| crystal | space group | case | functional | result |
|---|---|---|---|---|
| MgMoN2 | P63/mmc | Ge substituting for Mg, 1 in 8 | r2SCAN meta-GGA | lattice parameter a 2.916 Å; cell parameter along the c axis 10.64 Å; mean dopant–neighbour distance over the 6 closest atoms 2.193 Å; ΔV_atom/V_atom 1.491 % |
| V3Al | Cmmm | (010) surface, 4.2 Å film | r2SCAN meta-GGA | average nearest-neighbour interatomic distance 2.430 Å; geometric slab thickness excluding atomic radii 2.289 Å; minimum atomic pair distance r_min 2.328 Å |
| Cs2Tl3IBr4 | Cm | - | HSE06 hybrid DFT | energy relative to the composition-weighted average of Cs2Tl3I5 and Cs2Tl3Br5 in their C2/m forms 4.994 meV/atom |
| ZnY6Te2 | P-62m, no. 189 | selenium replacing tellurium (Se_Te), 1 out of 6 | r2SCAN meta-GGA | lattice parameter a 8.360 Å; cell parameter along the c axis 4.069 Å; mean dopant–neighbour distance over the 9 closest atoms 3.187 Å; ΔV_atom/V_atom -1.173 % |